Within HSE06-D3(BJ)//r²SCAN+rVV10, the reaction O-H* + O-PO(OMe)2* → (O)2PO(OMe)* + MeOH (later ligand exchange; following O-H* + PO(OMe)3 → O-PO(OMe)2* + MeOH; the grafted P is bonded to one O of the surface) on amorphous SiO$_{2}$ with 4.1 × 10¹⁴ OH groups/cm² (1.45 nm² surface cell) (remark: one patch of a glass that a learned potential made) is found to have a calculated HOMO–LUMO gap of the thin slab before reaction (including surface states) of 7.28 eV, an E$_{HOMO}$ (slab, vs. vacuum, before reaction) of -8.69 eV, a pre-reaction slab LUMO (vs. vacuum) of -1.41 eV, a calculated electronic gap of the thin slab model with its surface states in the TS structure of 6.49 eV, a calculated energy gap of the reacted thin slab including surface states once any gaseous product has left of 7.23 eV and a vacuum-referenced highest occupied level of the reacted slab once any volatile product has desorbed of -8.68 eV.
Within HSE06-D3(BJ)//r²SCAN+rVV10, the reaction Ti(NMe2)3* → Ti(NMe2)2* + NMe2* (further dissociation; following Ti(NMe2)4 → Ti(NMe2)3* + NMe2*; the grafted Ti is bonded to three N of the surface) on bare β-Si3N4(0001) (1.50 nm² surface cell) is found to have a calculated energy gap of the thin slab including surface states with the products bound to the surface of 2.09 eV.
The reaction O-H* + SiH3(NiPr2) → O-SiH3* + HNiPr2 (first ligand exchange) on Si(111), with one OH on each top Si atom (1.15 nm² surface cell) was studied in HSE06-D3(BJ)//r²SCAN+rVV10 (remark: its k-points omit Γ, so the gap may be too wide), where its calculated HOMO–LUMO gap of the thin slab before reaction (including surface states) equals 1.74 eV, its E$_{HOMO}$ (slab, vs. vacuum, before reaction) equals -4.91 eV, its pre-reaction slab LUMO (vs. vacuum) equals -3.17 eV, its calculated energy gap of the reacted thin slab including surface states once any gaseous product has left equals 1.74 eV, its vacuum-referenced highest occupied level of the reacted slab once any volatile product has desorbed equals -4.95 eV and its slab LUMO energy relative to vacuum after the reaction step (any gaseous product removed) equals -3.21 eV.